First-principles data

Q: What does HSE06, as a correction to r2SCAN+rVV10 give for the (001) surface of Ra2CdO3 (Pnma) (remark: from the mean of two faces 1.0 eV apart)?
A: The ionization energy (HSE06) is 4.35 eV and the depth of the HSE06 conduction band edge below the vacuum level at the most stable surface is 1.56 eV.

Task: estimate the HSE06, as a correction to r2SCAN+rVV10 result for the (1 0 0) face of tetragonal beryllium chromate (BeCrO4) (I-4, tetragonal).
Answer: ionization energy (HSE06) 9.93 eV and depth of the HSE06 conduction band edge below the vacuum level at the most stable surface 5.84 eV

Q: What does HSE06, as a correction to r2SCAN+rVV10 give for the (0 0 1) face of triclinic CuIn4SbF20 (P-1, triclinic)?
A: The ionization energy (HSE06) is 12.45 eV and the depth of the HSE06 conduction band edge below the vacuum level at the most stable surface is 9.70 eV.

Task: estimate the HSE06, as a correction to r2SCAN+rVV10 result for the (1 0 0) face of triclinic PbMgGa2O4(OH)4 (P-1, triclinic).
Answer: ionization energy (HSE06) 8.30 eV and depth of the HSE06 conduction band edge below the vacuum level at the most stable surface 4.74 eV

Task: estimate the HSE06, as a correction to r2SCAN+rVV10 result for the (0001) surface of TlDySe2 (R-3m) (remark: 4f levels left out).
Answer: ionization energy (HSE06) 3.72 eV and depth of the HSE06 conduction band edge below the vacuum level at the most stable surface 2.18 eV

Task: estimate the HSE06, as a correction to r2SCAN+rVV10 result for the (0001) face of rhombohedral boron monoselenide (BSe) (R-3m, rhombohedral).
Answer: ionization energy (HSE06) 5.10 eV and depth of the HSE06 conduction band edge below the vacuum level at the most stable surface 2.67 eV

Task: estimate the HSE06, as a correction to r2SCAN+rVV10 result for the (10-10) face of hexagonal gallium oxide hydroxide (GaO(OH)) (P63mc, hexagonal) (remark: the crystal distorts in a learned potential).
Answer: ionization energy (HSE06) 8.25 eV and depth of the HSE06 conduction band edge below the vacuum level at the most stable surface 2.84 eV

Task: estimate the HSE06, as a correction to r2SCAN+rVV10 result for the (1 0 0) face of cubic La2Te2O7 (Fd-3m, cubic) (remark: a learned potential puts a cut that couldn't be used 0.17 J/m² lower; the crystal distorts in a learned potential).
Answer: ionization energy (HSE06) 3.69 eV and electron affinity (EA) from the HSE06 hybrid functional 1.30 eV